DFT results

We ran DFT-r2SCAN on YbMnSb2 (P4/nmm) and found that its net magnetic moment μ is 0.00 μB/atom.

When γ-Ga (Cmcm) is calculated with DFT-r2SCAN, the real dielectric function ε_1(633 nm) is -47 and the imaginary permittivity ε″ at 633 nm is 36.

When hexagonal AsK4Na2P (#187) is calculated with r²SCAN+rVV10, the density of states effective mass for electrons is 0.17 m_0, the CB effective density of states at 300 K is 1.7e+18 cm⁻³, the energy of the next conduction band above the lowest one is 2.14 eV, the hole effective mass m_p* is 2.8 m_0, the m_dh* is 4.3 m_0 and the N_V (300 K) is 2.2e+20 cm⁻³.

When monoclinic antimony telluride (#12) is calculated with r²SCAN + SOC, the spin splitting of the valence band is 0.00 meV, the valence-band linear Rashba/Dresselhaus spin-splitting coefficient is 0.00 eV Å, the conduction-band spin splitting is 0.00 meV and the spin-splitting coefficient α for conduction electrons is 0.00 eV Å.

When cubic Ga2PdRu (#225) is calculated with DFT-r2SCAN, the volume is 13.9 A^3/atom.

When monoclinic NiRh2Sn4 (#12) is calculated with DFT-r2SCAN, the absorptive part of the interband relative permittivity at 3 eV is 16 and the absorptive part of the interband relative permittivity at 5 eV is 8.9.

We ran DFT-r2SCAN on Hf3Mn2Ga (P4/mmm) (remark: metallic, and in good metals electrons carry most of the heat) and found that its B/G ratio is 2.05, its longitudinal sound velocity is 4.55 km/s, its transverse elastic wave velocity v_t is 2.48 km/s, its average sound velocity is 2.76 km/s, its θ_Debye is 323 K and its minimum lattice contribution to the thermal conductivity is 0.82 W/m·K.

We ran DFT-r2SCAN on orthorhombic CoMn (#25) and found that its calculated band gap E_g is 0.00 eV.

We ran r²SCAN+rVV10 on orthorhombic AuHRb2 (#63) and found that its pressure coefficient of the band gap dE_g/dP is -83.8 meV/GPa, its calculated hydrostatic deformation potential of the gap (dE_g/dlnV) is 1.26 eV, its calculated logarithmic volume derivative of the minimum direct bandgap is 1.26 eV and its bulk modulus B is 15.0 GPa.

We ran DFT-r2SCAN on orthorhombic CaPd3Si2 (#74) (remark: metallic, and in good metals electrons carry most of the heat) and found that its B/G ratio is 2.31, its longitudinal sound velocity is 5.46 km/s, its transverse elastic wave velocity v_t is 2.86 km/s, its average sound velocity is 3.20 km/s, its θ_Debye is 373 K and its minimum lattice contribution to the thermal conductivity is 0.95 W/m·K.

When monoclinic Cl6CrKSc (#15) is calculated with r²SCAN+U+rVV10, the electron band mass is 36.00 m_0.

We ran DFT-r2SCAN on monoclinic AgCuLa (#12) and found that its absorptive part of the interband relative permittivity at 3 eV is 9.8 and its absorptive part of the interband relative permittivity at 5 eV is 5.5.

When monoclinic CuIr2Rh (#12) is calculated with DFT-r2SCAN, the L* is 89, the a* coordinate in CIELAB color space is 0.00, the CIE 1976 b* coordinate is 3 and the chroma (C*_ab) is 3.

When tetragonal CoGaNi2 (#139) is calculated with DFT-r2SCAN, the formation enthalpy is -0.18 eV atom⁻¹.

We ran DFT-r2SCAN on Cs3Cd2SnF9 (P-3m1) and found that its mean Bader basin volume V_Bader of Cs is 33.0 Å^3, its mean Bader basin volume V_Bader of Cd is 14.1 Å^3, its mean Bader basin volume V_Bader of Sn is 18.2 Å^3 and its mean Bader basin volume V_Bader of F is 15.4 Å^3.

We ran DFT-r2SCAN on orthorhombic AuFeZr3 (#69) and found that its 4d-projected local density of states at the Fermi level per eV per zirconium atom is 1.02, its 3d-projected local density of states at the Fermi level per eV per iron atom is 0.53 and its 5d-projected local density of states at the Fermi level per eV per gold atom is 0.13.

When tetragonal Cl2EuF2Sr (#99) is calculated with DFT-r2SCAN, the net magnetic moment μ is 1.17 μB/atom.

We ran DFT-r2SCAN on rhombohedral H6SiSr (#166) and found that its formation enthalpy is -0.27 eV atom⁻¹.

When monoclinic BiPd8Pt2 (#12) is calculated with DFT-r2SCAN, the real dielectric function ε_1(633 nm) is -14 and the imaginary permittivity ε″ at 633 nm is 21.

We ran DFT-r2SCAN on triclinic AlCa3FO14Si3Ti2 (#2) and found that its number of electrons in occupied 3p states per Al atom is 0.6, its band center ε_3p − E_VBM of occupied Al states is -4.79 eV, its number of electrons in occupied 3d states per Ti atom is 1.9, its band center ε_3d − E_VBM of occupied Ti states is -3.01 eV, its number of electrons in occupied 3p states per Si atom is 0.9 and its band center ε_3p − E_VBM of occupied Si states is -3.94 eV.

We ran r²SCAN + SOC on monoclinic AsCl3F6 (#14) and found that its r2SCAN+SOC band gap is 2.64 eV.

When tetragonal In2PdPr (#107) is calculated with DFT-r2SCAN, the reflectivity at 450 nm is 53 %, the reflectivity at 550 nm is 55 %, the reflectivity at 633 nm is 55 % and the reflectivity at 650 nm is 55 %.

We ran DFT-r2SCAN on rhombohedral Ca3N8Ta3V (#166) and found that its number of electrons in occupied 5d states per Ta atom is 2.7, its mean energy of the filled tantalum 5d states measured from the Fermi level is -5.00 eV, its number of electrons in occupied 3d states per V atom is 3.3, its mean energy of the filled vanadium 3d states measured from the Fermi level is -3.13 eV, its number of electrons in occupied 2p states per N atom is 4.3 and its mean energy of the filled nitrogen 2p states measured from the Fermi level is -4.09 eV.

We ran r²SCAN+U on triclinic As2Cu2MnO8 (#2) and found that its formation enthalpy is -1.36 eV atom⁻¹.